DFT results

Cu₂Li₂TeO₆ in C2/m, neutral vacant Cu site, supercell size: 33 atoms, reference: pure elements; optPBE-vdW (remark: doubtful: it includes the strain energy of another functional's geometry); defect formation enthalpy ΔH_f: 1.47 eV
InS₂ in C2/m; rVV10; Voigt–Reuss–Hill shear modulus: 16.60 GPa; VRH-averaged elastic modulus E: 43.47 GPa; Hill-averaged Poisson ratio: 0.309
Fe5PtPd3Ni in P4mm, (110) surface, 7.5 Å film; HSE06 hybrid DFT (remark: doubtful: it includes the strain energy of another functional's geometry); γ_surf: 1.65 J m-2
Mo₂W₂Ta in R-3m, (10-11) slab, film thickness 11.2 Å; r2SCAN meta-GGA; average DOS within approximately ±0.2 eV of the Fermi level: 0.709 states/eV per atom
hexagonal LaH₃O₃, neutral H self-interstitial, simulation box of 28 atoms; HSE06 hybrid DFT; calculated widest DOS gap near the Fermi level E_F: 3.983 eV; calculated HOMO-LUMO energy gap ΔE_HL: 0.858 eV; net spin magnetisation per cell: 1 μB; largest local spin magnetic moment μ_spin: 0.028 μB
PbMg₁₅Ge₈ in I-4m2; DFT (PBEsol); average DOS within approximately ±0.4 eV of the Fermi level: 0.281 states/eV per atom
In₂Y₃N₅ in Immm; LAK (remark: doubtful: it includes the strain energy of another functional's geometry); E_form: -1.10 eV per atom
Sn₃InAg₄Au₂ in Amm2; HSE06 hybrid DFT (remark: doubtful: it includes the strain energy of another functional's geometry); energy relative to the composition-weighted average of AuAg₂In₂ and AuAg₂Sn₂ in their I4mm forms: 10.27 meV/atom
Mg2YGe2 in I4/mmm, La substituting for Y, 1 in 5; PET-OMat-S (machine-learned potential); substitution energy: -0.50 eV
Al₅Co in I4/mcm, neutral vacant Al site (2-fold site), simulation box of 24 atoms; DFT (PBEsol); average DOS within approximately ±0.4 eV of the Fermi level: 0.440 states/eV per atom
In₄PdSr in P2₁/m, La atom occupying a Sr lattice site, 1-in-4 replacement; r2SCAN meta-GGA; substitution energy: -0.58 eV
Zr₂HfS₆, Sb atom occupying a Hf lattice site in a sheet, 1-in-4 replacement; HSE12s; CBM depth below vacuum: 6.14 eV
AlMoV₂ in Ama2; r2SCAN meta-GGA; cell volume per atom: 14.2 Å^3/atom
MnPbTeO6 in P312; MACE-MPA-0 (machine-learned potential) (remark: not the ground state; without LO-TO splitting); ω_max(Γ): 625 cm-1
Al₈RhIr₂ in Immm, (001) slab, film thickness 5.7 Å; DFT-LDA; average DOS within approximately ±0.2 eV of the Fermi level: 0.365 states/eV per atom
AlB2-type YB₂ in P6/mmm, (10-11) slab, film thickness 20.5 Å; SG4 (remark: doubtful: it includes the strain energy of another functional's geometry); γ_surf: 1.98 J m-2